DFT results

With r2SCAN+rVV10, we obtain for one Ca atom on free-standing monolayer 1H-MoS2 with Nb in place of one Mo (where it lands) a Bader charge of Ca of 1.54 e, a shortest Ca-S distance of 2.62 Å and a shortest Ca-Nb distance of 3.37 Å.
Calculations on a pair made of Ca substituting for Y and Hf substituting for Y (Ca_Y–Hf_Y) in bixbyite O3Y2 (charge 0, on the Y site with 6 O at 2.25 to 2.33 Å and the Y site with 6 O at 2.28 Å, atom: Ca with 6 O at 2.35 to 2.46 Å, part of the defect) with r2SCAN yield a Ca Bader charge q (ground state) of 1.57 e.
With PBEsol, we obtain for cleavage fracture on a (0001) plane decorated with Ca_Co substitutional defects in Co [P6_3/mmc] (4.78 Ca per nm² or 1 per 4 primitive cells of the plane, neutral cell, cut between atomic planes 1.98 Å apart, with Ca on the relaxed surface after cleaving) a Bader charge on Ca of 1.18 e, a minimum Ca-Co distance of 2.862 Å, a height of calcium relative to the outermost substrate atom of 1.47 Å and a Ca magnetic moment of 0.08 μ_B.
Calculations on a pair made of Al substituting for Ga and Ca substituting for Ga (Al_Ga–Ca_Ga) in wurtzite GaN (charge -1, atom: Ca with 4 N at 2.22 to 2.24 Å, part of the defect) with r2SCAN yield a Ca Bader charge q (ground state) of 1.43 e.
With r2SCAN, we obtain for an extra Ca atom in PSG with P:Si = 1:8 (charge 0, mean over cells) (remark: the glass is a bond-switching model; a saddle is unconfirmed) a Bader net charge qB of Ca at the top of the migration barrier of 1.66 e, a total magnetic moment at the transition state of migration of 0.0 μ_B, a first-neighbor distance of Ca at the saddle point for migration of 2.16 Å and an E_strain of the glass (transition state of migration) of 8.35 eV.
With r2SCAN, we obtain for Ca diffusion by exchange with a vacancy in Al3Ni2 [P-3m1] (on Al's site, paired with a vacancy of Al) a Bader charge of Ca in the lowest-energy configuration of 1.37 e, a magnetic moment of the calcium atom in the minimum-energy configuration of 0 μ_B, a ground-state relaxation volume of 1.0 Å3, a shortest Ca–Ni interatomic distance in the most stable configuration of 2.66 Å and a shortest Ca–Al interatomic distance in the most stable configuration of 3.11 Å.
With r2SCAN+rVV10, we obtain for Ca adatom on a free-standing InSe monolayer containing a single top-layer Se vacancy (where it lands from below) a Bader charge of Ca of 1.49 e, an atomic moment of calcium by Hirshfeld analysis of 0.00 μ_B, a net spin magnetization of 0.0 μ_B and a shortest Ca-Se distance of 2.72 Å.
With r2SCAN, we obtain for the Ca–vacancy pair moving on the Ti sublattice in CNTi2 [I4_1/amd] (an ordered alloy) a Bader charge of Ca in the lowest-energy configuration of 1.28 e, a magnetic moment of the calcium atom in the minimum-energy configuration of 0 μ_B, a ground-state relaxation volume of 6.2 Å3, a shortest Ca–N interatomic distance in the most stable configuration of 2.23 Å and a shortest Ca–C interatomic distance in the most stable configuration of 2.26 Å.
With r2SCAN, we obtain for Ca diffusion by exchange with a vacancy in Si2W [I4/mmm] (on Si's site, paired with a vacancy of Si) a Bader charge of Ca in the lowest-energy configuration of 1.11 e, a magnetic moment of the calcium atom in the minimum-energy configuration of 0.06 μ_B, a ground-state relaxation volume of 8.9 Å3, a shortest Ca–W interatomic distance in the most stable configuration of 2.59 Å and a shortest Ca–Si interatomic distance in the most stable configuration of 2.65 Å.
With r2SCAN, we obtain for Ca diffusion by exchange with a vacancy in CTi [Fm-3m] (on Ti's site, paired with a vacancy of Ti) a QTAIM (Bader) net atomic charge of Ca at the saddle point of 1.25 e, a Ca magnetic moment at the saddle point of 0 μ_B, a relaxation volume at the saddle point of 11.8 Å3, a nearest calcium-carbon distance at the transition state of 2.32 Å and a nearest calcium-titanium distance at the transition state of 2.99 Å.